Calculated properties

Q: What does r2SCAN meta-GGA give for PtSb31Sc32 (Im-3m) (spin-restricted)?
A: The crystal density is 5.96 g/cc, the E_coh is 4.01 eV per atom and the density of states at the Fermi energy is 0.848 per eV per atom.

Task: estimate the r2SCAN meta-GGA result for O6Sn2Ti (P42/mnm).
Answer: crystal density 6.10 g/cc, energy above the lowest-energy combination of other phases 33 meV per atom and E_coh 5.46 eV per atom

Q: What does r2SCANh give for GeMg11O36Zn24 (Fmm2)?
A: The crystal density is 4.85 g/cc and the energy above the lowest-energy combination of other phases is 79 meV per atom.

Task: estimate the r2SCAN+rVV10 result for Bi4CsSe7 (C2/m).
Answer: crystal density 6.29 g/cc, energy above the lowest-energy combination of other phases 28 meV per atom and E_coh 3.07 eV per atom

Q: What does r2SCAN meta-GGA give for Mo2Co (I4/mcm)?
A: The crystal density is 9.99 g/cc, the energy above the lowest-energy combination of other phases is 126 meV per atom, the E_coh is 5.20 eV per atom and the density of states at the Fermi energy is 0.91 per eV per atom.

Task: estimate the r2SCAN+rVV10 result for Al2InN3 (P63mc).
Answer: crystal density 4.87 g/cc, energy above the lowest-energy combination of other phases 112 meV per atom and E_coh 5.14 eV per atom

Q: What does r2SCAN+U give for BiCo8F4O16P3 (P1)?
A: The crystal density is 4.90 g/cc and the energy above the lowest-energy combination of other phases is 107 meV per atom.

Q: What does r2SCAN meta-GGA give for B23GaNi32 (Pm) (spin-restricted)?
A: The crystal density is 7.78 g/cc, the E_coh is 5.53 eV per atom and the density of states at the Fermi energy is 0.372 per eV per atom.

Task: estimate the r2SCAN+rVV10 result for Ag2HgSiTe3Se (Cm).
Answer: crystal density 6.40 g/cc, energy above the lowest-energy combination of other phases 44 meV per atom and E_coh 2.89 eV per atom

Q: What does r2SCAN+rVV10 give for sulvanite Cu3NbTe4 (P-43m)?
A: The crystal density is 6.21 g/cc, the energy above the lowest-energy combination of other phases is 230 meV per atom and the E_coh is 3.75 eV per atom.

Task: estimate the revTPSS result for CNbTa (P3m1).
Answer: crystal density 11.47 g/cc and density of states at the Fermi energy 0.23 per eV per atom

Task: estimate the r2SCAN meta-GGA result for CCo2GeSc (Cmcm).
Answer: crystal density 6.59 g/cc, energy above the lowest-energy combination of other phases 20 meV per atom, E_coh 5.39 eV per atom and density of states at the Fermi energy 0.32 per eV per atom

Q: What does r2SCAN+rVV10 give for Bi2InS4 (Pbam)?
A: The crystal density is 6.50 g/cc, the energy above the lowest-energy combination of other phases is 115 meV per atom, the E_coh is 3.28 eV per atom and the density of states at the Fermi energy is 0.42 per eV per atom.

Q: What does r2SCAN+D4 give for LaS3 (Cmcm)?
A: The crystal density is 4.41 g/cc, the energy above the lowest-energy combination of other phases is 312 meV per atom and the density of states at the Fermi energy is 0.18 per eV per atom.

Q: What does r2SCAN+rVV10 give for FPrS (P4/nmm)?
A: The crystal density is 5.82 g/cc and the energy above the lowest-energy combination of other phases is -66 meV per atom.
Experiment gives FPrS (P4/nmm) a density of 5.97 g/cm³ (tetragonal PbFCl type, X-ray density).

Task: estimate the r2SCAN meta-GGA result for CaHgCd2 (Cmcm).
Answer: crystal density 7.91 g/cc, energy above the lowest-energy combination of other phases 7 meV per atom, E_coh 1.54 eV per atom and density of states at the Fermi energy 0.42 per eV per atom

Q: What does r2SCAN meta-GGA give for Rh3Pb2Sb (Cmcm)?
A: The crystal density is 11.63 g/cc, the energy above the lowest-energy combination of other phases is 3 meV per atom, the E_coh is 4.38 eV per atom and the density of states at the Fermi energy is 0.46 per eV per atom.

Q: What does r2SCAN+rVV10 give for LiO2Ta (P63/mmc)?
A: The crystal density is 9.73 g/cc, the energy above the lowest-energy combination of other phases is -43 meV per atom and the E_coh is 6.55 eV per atom.

Task: estimate the r2SCAN+rVV10 result for AgLi2Sn2 (I41/amd).
Answer: crystal density 5.76 g/cc, energy above the lowest-energy combination of other phases -28 meV per atom, E_coh 2.99 eV per atom and density of states at the Fermi energy 0.22 per eV per atom

Task: estimate the r2SCAN meta-GGA result for LaPt2Ge3 (I4/mmm).
Answer: crystal density 10.46 g/cc, energy above the lowest-energy combination of other phases 75 meV per atom, E_coh 5.28 eV per atom and density of states at the Fermi energy 0.56 per eV per atom

Q: What does r2SCAN meta-GGA give for YNiAl2 (Cmcm)?
A: The crystal density is 4.72 g/cc, the energy above the lowest-energy combination of other phases is -39 meV per atom, the E_coh is 4.67 eV per atom and the density of states at the Fermi energy is 0.38 per eV per atom.

Q: What does r2SCAN meta-GGA give for Ga2PdTb (Cmcm)?
A: The crystal density is 9.16 g/cc, the energy above the lowest-energy combination of other phases is -19 meV per atom and the density of states at the Fermi energy is 0.40 per eV per atom.

Task: estimate the r2SCAN meta-GGA result for Ca4Ge7HfO28Zr4 (P1) (spin-restricted).
Answer: crystal density 4.59 g/cc and E_coh 6.07 eV per atom

Q: What does r2SCAN meta-GGA give for BaBi3Fe3O12Ti (R3)?
A: The crystal density is 7.67 g/cc, the energy above the lowest-energy combination of other phases is 28 meV per atom and the E_coh is 5.02 eV per atom.

Task: estimate the r2SCAN meta-GGA result for CaSn2Sr (Pmma).
Answer: crystal density 4.63 g/cc, energy above the lowest-energy combination of other phases 16 meV per atom, E_coh 3.36 eV per atom and density of states at the Fermi energy 0.41 per eV per atom

Q: What does r2SCAN meta-GGA give for Nb2CH2 (P-3m1)?
A: The crystal density is 7.14 g/cc, the energy above the lowest-energy combination of other phases is -10 meV per atom, the E_coh is 5.51 eV per atom and the density of states at the Fermi energy is 0.36 per eV per atom.

Task: estimate the r2SCAN+D4 result for BiSb7Te12 (C2/m).
Answer: crystal density 6.44 g/cc and energy above the lowest-energy combination of other phases -3 meV per atom

Q: What does r2SCAN+rVV10 give for Be4CdTe5 (I-4)?
A: The crystal density is 5.34 g/cc, the energy above the lowest-energy combination of other phases is 23 meV per atom and the E_coh is 3.39 eV per atom.

Task: estimate the r2SCAN meta-GGA result for AuBaTl3 (I4mm).
Answer: crystal density 10.37 g/cc, energy above the lowest-energy combination of other phases 4 meV per atom, E_coh 2.75 eV per atom and density of states at the Fermi energy 0.52 per eV per atom

Task: estimate the r2SCAN meta-GGA result for MnPt12Ta3 (Im-3m).
Answer: crystal density 19.68 g/cc, energy above the lowest-energy combination of other phases 41 meV per atom, E_coh 6.64 eV per atom and density of states at the Fermi energy 0.37 per eV per atom

Q: What does r2SCAN+rVV10 give for MgN2Zr (I41/amd)?
A: The crystal density is 5.24 g/cc, the energy above the lowest-energy combination of other phases is -113 meV per atom and the E_coh is 6.02 eV per atom.

Q: What does r2SCAN meta-GGA give for BeSe4Zn3 (I-42m)?
A: The crystal density is 5.10 g/cc, the energy above the lowest-energy combination of other phases is 10 meV per atom and the E_coh is 3.15 eV per atom.